Simulation summary

amorphous In-Zn oxide (In:Zn = 1:5), 78 O atoms, defect-free, quenched sample 3
functional: r²SCAN with semicore states
remark: such values missed their lab check; a learned potential made the glass
avg. ¹⁷O QCC magnitude (C_Q, all sites): 2.38 MHz
average magnitude of C_Q(¹⁷O) for the 4 O atoms bonded to 3 metals: 4.38 MHz
average magnitude of C_Q(¹⁷O) for the 71 O atoms bonded to 4 metals: 2.26 MHz
average magnitude of C_Q(¹⁷O) for the 3 O atoms bonded to 5 metals: 2.52 MHz

amorphous Ga-Zn-O with Ga:Zn = 1:5, 78 O atoms, quenched, defect-free, sample ID 3
functional: r²SCAN with semicore states
remark: such values missed their lab check; a learned potential made the glass
avg. ¹⁷O QCC magnitude (C_Q, all sites): 2.94 MHz
average magnitude of C_Q(¹⁷O) for the 16 O atoms bonded to 3 metals: 4.58 MHz
average magnitude of C_Q(¹⁷O) for the 60 O atoms bonded to 4 metals: 2.51 MHz